Computed values

DFT (r2SCAN) predicts that LiLuO2 [I41/amd] has a magnetic moment of 0.0 μB/atom.
r²SCAN+rVV10 gives Zr5GaBi2 [Cmcm] a magnetic moment of 0.0 μB/atom.
DFT (r2SCAN) predicts that Mg3FeInN4 [#2] has a magnetic moment of 0.0 μB/atom.
DFT (r2SCAN) predicts that NbO [Pm-3m] has a magnetic moment of 0.0 μB/atom.
DFT (r2SCAN) predicts that MgPtSn2 [#164] has a magnetic moment of 0.0 μB/atom.
DFT (r2SCAN) gives Mn3Ni [#123] (remark: the magnetic order is undecided) a magnetic moment of 1.2 μB/atom.
r²SCAN+rVV10 predicts that YZrAsS5 [#2] has a magnetic moment of 0.0 μB/atom.
r²SCAN+U predicts that Ge2VO6 [#15] has a magnetic moment of 0.1 μB/atom.
DFT (r2SCAN) gives Cu4GeO4 [Immm] a magnetic moment of 0.0 μB/atom.
r²SCAN+rVV10 gives Cr2Sn2S5 [P-3m1] (remark: the magnetic order is undecided) a magnetic moment of 0.6 μB/atom.
DFT (r2SCAN) gives CdFe2Te4 [I-42m] a magnetic moment of 0.0 μB/atom.
DFT (r2SCAN) gives GeMo2N4 [Cmc21] a magnetic moment of 0.0 μB/atom.
r²SCAN+rVV10 predicts that Mn10C2N3 [I41md] has a magnetic moment of 0.2 μB/atom.
DFT (r2SCAN) predicts that Sr4CaSi2 [#12] (remark: the magnetic order is undecided) has a magnetic moment of 0.0 μB/atom.
DFT (r2SCAN) predicts that SrSb2Te4 [I4/mmm] has a magnetic moment of 0.0 μB/atom.
r²SCAN+U predicts that Fe5O8 [#53] has a magnetic moment of 0.3 μB/atom.